{"compound": "wurtzite GaN with 8.33% Be and 8.33% Ge on the cation sublattice", "system": "cell and ions relaxed to zero stress, single Ga₄₀Be₄Ge₄N₄₈ SQS cell", "method": "DFT (LDA)", "remark": "the same calculation in HSE06 missed its lab check", "calculated band gap (counting any defect levels) [eV]": 1.90}
{"compound": "antipolar orthorhombic (Pbca) ZrO2 with Si on 12.5% of the cation sites", "system": "stress-free, one quasi-random Zr28Si4O64 cell", "method": "HSE06 on r²SCAN+rVV10 geometries", "remark": "not checked against measurements", "calculated band gap (counting any defect levels) [eV]": 5.01}
{"compound": "polar Pca2₁ HfO₂ containing Ca on 3.12% of cation sites together with compensating O-site vacancies on 1.56% of O sites", "system": "cell and ions relaxed to zero stress, single Hf₃₁CaO₆₃ SQS cell", "method": "DFT-HSE06", "remark": "not checked against measurements", "calculated band gap (counting any defect levels) [eV]": 5.27}
{"compound": "B1-phase AlN with Li occupying 4.17% and Ti occupying 8.33% of cation sites", "system": "cell and ions relaxed to zero stress, single Al₄₂Ti₄Li₂N₄₈ SQS cell", "method": "DFT (LDA)", "remark": "the same calculation in HSE06 missed its lab check", "calculated band gap (counting any defect levels) [eV]": 1.00}
{"compound": "Pca21-phase HfO₂ with W on 12.5% and vacancies on 6.25% of the cation sites, the vacancies compensating the dopant charge", "system": "cell and ions relaxed to zero stress, single Hf₂₆W₄O₆₄ SQS cell", "method": "HSE06 on r²SCAN+rVV10 geometries", "remark": "not checked against measurements", "calculated band gap (counting any defect levels) [eV]": 4.26}
{"compound": "polar Pca2₁ Hf₀.₅Zr₀.₅O₂ containing Y on 6.25% of cation sites together with compensating O-site vacancies on 1.56% of O sites", "system": "coherent with the (111) plane of the polar phase at +3% biaxial strain, in its own most stable orientation, one SQS supercell (Hf₁₅Zr₁₅Y₂O₆₃)", "method": "DFT-r2SCAN", "remark": "not checked against measurements", "calculated band gap (counting any defect levels) [eV]": 3.95}
{"compound": "La/Gd co-doped ZrO₂ (6.25/6.25 cat.%, antipolar o-phase, Pbca) with 3.12% of its O sites vacant for charge balance", "system": "cell and ions relaxed to zero stress, single Zr₂₈La₂Gd₂O₆₂ SQS cell", "method": "r²SCAN+rVV10", "remark": "not checked against measurements; 4f levels left out", "calculated band gap (counting any defect levels) [eV]": 4.28}
{"compound": "polar orthorhombic (Pca21) ZrO2 with Ni on 3.12% of the cation sites and compensating vacancies on 1.56% of the O sites", "system": "stress-free, one quasi-random Zr31NiO63 cell", "method": "HSE06 on r²SCAN+rVV10 geometries", "remark": "not checked against measurements", "calculated band gap (counting any defect levels) [eV]": 4.50}
{"compound": "polar Pca2₁ Hf₀.₅Zr₀.₅O₂ containing Pb on 3.12% of cation sites together with compensating O-site vacancies on 1.56% of O sites", "system": "stress-free cell, one SQS of composition Zr₁₆Hf₁₅PbO₆₃, uniform +P to -P reversal, polar ↔ spacer layers", "method": "HSE06 on r²SCAN+rVV10 geometries", "remark": "another path to the same state is lower", "calculated band gap (at the transition state) [eV]": 4.46}
{"compound": "phosphorus-doped monoclinic Hf₀.₅Zr₀.₅O₂, S.G. P21/c, cation-site fractions 12.5% P and 3.12% compensating vacancies", "system": "cell and ions relaxed to zero stress, single Zr₁₄Hf₁₃P₄O₆₄ SQS cell", "method": "HSE06 on r²SCAN+rVV10 geometries", "remark": "not checked against measurements", "calculated band gap (counting any defect levels) [eV]": 5.11}
{"compound": "wurtzite GaN alloyed with Sc at 20.8% of the cation sites", "system": "σ = 0, Ga₃₈Sc₁₀N₄₈ SQS (one configuration), lowest path found for P reversal of 48 f.u., no constraint on the path", "method": "HSE06 on r²SCAN+rVV10 geometries", "calculated band gap (at the transition state) [eV]": 3.28}
{"compound": "rutile TiO2 with 1 Hf for Ti in 8 formula units", "system": "(110) film clamped to the lattice of IrO2, space group Imm2", "method": "HSE06 on r²SCAN+rVV10 geometries", "remark": "not checked against measurements; functionals give different space groups; for one orientation of the dopants", "calculated band gap [eV]": 3.67}